## α-cristobalite SiO2(101) with 4.9 single silanols per nm², band of the symmetric C-H stretch of CH3 bonded to In (2 modes per cell) at the reacting site after the step O-SiMe3* + InMe3 → O-InMe2* + SiMe4 (earlier: SiMe3(NMe2) binds at O-H and loses NMe2 as HNMe2), 1.6 nm² cell
r2SCAN+rVV10 results
remark: not checked against measurements; the product may have lower forms
IR intensity per cell with the field normal to the surface: 3.7 km/mol